PBEsol predicts that orthorhombic silver tin titanium sulfide Ag$_2$SnTiS$_4$ [Pmn2$_1$] has a computed lowest direct band-gap energy E$_{dir}$ of 1.025 eV.